DFT results

amorphous InGaZnO$_4$ with a low mass density of 5.53 g cm⁻³, O atom (bonded to 2 In and 1 Zn at 1.96 to 2.12 Å), undefected host, quenched structure no. 8 / r2SCAN (remark: such values missed their lab check; a learned potential made the glass) / ¹⁷O quadrupole coupling C_Q (eQV_zz/h) -3.81 MHz / asymmetry η$_Q$ of the quadrupole coupling tensor 0.43